Lu2Pd2Ge [Immm]
functional: DFT-LDA
remark: doubtful: it includes the strain energy of another functional's geometry
energy of formation: -0.86 eV/atom

Ta3AlC2 MAX phase, +1.5% strain applied along the [1-100] axis
functional: r²SCAN
lattice constant a: 3.120 Å
lattice constant c: 19.12 Å
density: 12.35 g/cm³
mean distance to the nearest neighbour: 2.302 Å
shortest distance from C to its first shell of neighbours: 2.187 Å
longest distance from C to its first shell of neighbours: 2.226 Å
experimental value: unstrained Ta3AlC2 (P63/mmc): a = 3.09, c = 19.16 Å, density 12.2 g/cm³ (theoretical density from lattice parameters)

KCdP [P63/mmc]
functional: PET-OMat-S (machine-learned potential)
shear modulus (Hill average): 18.85 GPa
Young's modulus (Hill average): 46.29 GPa
elastic constant C11: 85.11 GPa
elastic constant C12: 30.44 GPa
elastic constant C13: 7.15 GPa
elastic constant C33: 32.90 GPa

AuAgSn [Imm2]
functional: DFT-LDA
volume: 20.4 Å³/atom

ScNi2Al [P4/mmm]
functional: mBEEF
volume: 13.6 Å³/atom

AuGeSb [P2_13]
functional: PET-OMat-S (machine-learned potential)
energy of formation: -0.02 eV/atom

Nb2RuN [P-6m2]
functional: PET-OMat-S (machine-learned potential)
lowest optical phonon at the zone centre (negative if imaginary): 80.12 cm⁻¹

Cs4KCuO2Te [P4/mmm], in the Cs4KCuO2Se lattice
functional: r²SCAN
lowest optical phonon at the zone centre (negative if imaginary): 20.40 cm⁻¹